Task: estimate the r2SCAN meta-GGA result for an O atom (bonded to 2 In and 1 Ga; 3.71 Å from the defect) at an O vacancy holding two H (charge +2; as one H on metal and a hydroxyl; the missing O was bonded to 2 In, 1 Ga and 1 Zn; nearest metals In at 2.0 Å, Zn at 2.1 Å, Ga at 2.3 Å, In at 2.8 Å and Zn at 3.2 Å) in amorphous form of InGaZnO₄ (remark: such values missed their lab check; a learned potential made the glass).
Answer: quadrupole coupling C_Q of ¹⁷O 5.50 MHz and field-gradient asymmetry η 0.38